r²SCAN gives cubic O3SrV in Pm-3m a max. atomic moment of 0.82 μ_B, a net magnetization of 0.21 T, a magnitude of the spin polarisation of the Fermi-level density of states of 99 % and an energy change from FM to the most stable non-FM ordering of 4 meV per magnetic atom.
r²SCAN predicts that Ag8Ir8O27 in R3m (remark: the magnetic order is undecided) has a max. atomic moment of 0.15 μ_B, a net magnetization of 0.03 T, a magnitude of the spin polarisation of the Fermi-level density of states of 23 % and an energy change from FM to the most stable non-FM ordering of 0.0 meV per magnetic atom.